intermetallic Nb14VSn (P4/mmm, No. 123), Zr incorporated on the Nb sublattice (site 3 of 5), sublattice concentration 1/28 by optB88-vdW (remark: doubtful: it includes the strain energy of another functional's geometry) => substitution energy 0.09 eV
Ge (P43212) by HSE06 => calculated widest gap near the Fermi level 0.936 eV, calculated gap between filled and empty levels 0.936 eV
ordered HfSe1.8Te0.2 (P3m1, No. 156), Sb incorporated on the Se sublattice (site 1 of 9), sublattice concentration 1/27 by r²SCAN+D3(BJ) => substitution energy 2.98 eV
AlB5N6 (C2, No. 5) by PBEsol+D3(BJ) (remark: doubtful: it includes the strain energy of another functional's geometry) => energy of formation -1.25 eV/atom
intermetallic TiTaMn (I4mm, No. 107) by PET-OMat-S (machine-learned potential) => bulk modulus 178 GPa
ordered Cd0.5Zn0.5S (Pna21, No. 33) by HSE06 => energy of formation -0.88 eV/atom
LaYAl2O6 (lanthanum yttrium aluminum oxide) (Imm2, No. 44), neutral Y monovacancy, 40 atoms/cell by PBEsol (remark: doubtful: the moment doesn't fit the electron count, so bands are partly filled on this k-mesh) => net spin moment of the cell 2.87 μB, largest spin moment on one atom 0.241 μB
Li3CeSb2 (lithium cerium antimonide) (P-3m1, No. 164), Hg incorporated on the Li sublattice (7-fold site), sublattice concentration 1/27 by PBEsol (remark: doubtful: the moment doesn't fit the electron count, so bands are partly filled on this k-mesh) => net spin moment of the cell 8.739 μB, largest spin moment on one atom 0.912 μB